Computed values

| crystal | functional | shortest adsorbate-to-substrate Si–Co bond distance [Å] | shortest adsorbate-to-substrate I–Co bond distance [Å] | intramolecular F–Si bond length of the adsorbed species [Å] | intramolecular Si–I bond length of the adsorbed species [Å] |
|---|---|---|---|---|---|
| SiF2I adsorbed on Co/Si-terminated CoSi(100) | rev-vdW-DF2 | 2.19 | 2.63 | 1.61 | 2.81 |